First-principles data

Q: What does ωB97X-D3(BJ) give for the reaction BBr3(g) + SiH4(g) → BBr2SiH3(g) + HBr(g)?
A: The entropy change of the reaction at 298 K and 1 bar is 23.9 J/(mol K).

Q: What does ωB97X-D3(BJ) give for the gas-phase ligand substitution of Pt(CH3)2(CO)2 with SiH3N(CH3)2, giving Pt(N(CH3)2)(CH3)(CO)2 and releasing SiH3CH3?
A: The entropy change of the reaction at 298 K and 1 bar is -27.8 J/(mol K) and the change in zero-point energy on reaction is -0.5 kJ/mol.

Q: What does PBE0-D3(BJ) give for the gas-phase reaction MoCl4(NCMe)2 + NH3 → MoCl3(NH2)(NCMe)2 + HCl (NCMe: acetonitrile) (remark: not checked against measurements)?
A: The entropy change of the reaction at 298 K and 1 bar is 19 J/(mol K).

Q: What does ωB97X-D3(BJ) give for the gas-phase ligand exchange Cu(hfac)(cod) + AlH3 → CuH(cod) + AlH2(hfac) (cod: 1,5-cyclooctadiene, hfac: hexafluoroacetylacetonate)?
A: The entropy change of the reaction at 298 K and 1 bar is 33.1 J/(mol K) and the change in zero-point energy on reaction is 5.0 kJ/mol.

Task: estimate the ωB97X-D3(BJ) result for the metathesis reaction WO2(C2H5)Cl + Zn(C2H5)2 → WO2(C2H5)2 + Zn(C2H5)Cl in the gas phase.
Answer: entropy change of the reaction at 298 K and 1 bar -11.8 J/(mol K) and change in zero-point energy on reaction 0.3 kJ/mol

Q: What does ωB97X-D3(BJ) give for the gas-phase protolysis SiH(CH3)3 + CH3SH → Si(CH3)3(SCH3) + H2?
A: The entropy change of the reaction at 298 K and 1 bar is -36.1 J/(mol K) and the change in zero-point energy on reaction is -12.5 kJ/mol.

Q: What does ωB97X-D3(BJ) give for the gas-phase protolysis PtH3F3 + H2 → PtH4F2 + HF (remark: a species has a lower, rearranged form; a species is a high-lying triplet, not what would really form)?
A: The entropy change of the reaction at 298 K and 1 bar is 27.1 J/(mol K) and the change in zero-point energy on reaction is 4.4 kJ/mol.

Q: What does ωB97X-D3(BJ) give for the gas-phase protolysis Ti(N(CH3)2)2Cl2 + CH3OH → Ti(N(CH3)2)(CH3O)Cl2 + HN(CH3)2?
A: The entropy change of the reaction at 298 K and 1 bar is 8.2 J/(mol K) and the change in zero-point energy on reaction is 2.6 kJ/mol.

Q: What does ωB97X-D3(BJ) give for the gas-phase oxidative addition Rh(acac) + H2S → RhH(acac)(SH) (acac: acetylacetonate) (remark: a ground state's spin is unsure)?
A: The entropy change of the reaction at 298 K and 1 bar is -162.5 J/(mol K) and the change in zero-point energy on reaction is 9.4 kJ/mol.

Q: What does ωB97X-D3(BJ) give for Hf(CH3O)3(OH) + H2O → Hf(CH3O)2(OH)2 + CH3OH (gas-phase protonolysis)?
A: The entropy change of the reaction at 298 K and 1 bar is 26.5 J/(mol K) and the change in zero-point energy on reaction is 1.9 kJ/mol.

Q: What does ωB97X-D3(BJ) give for WO(OH)Cl3 + H2O → WO(OH)2Cl2 + HCl (gas-phase protonolysis)?
A: The entropy change of the reaction at 298 K and 1 bar is -9.2 J/(mol K) and the change in zero-point energy on reaction is -5.1 kJ/mol.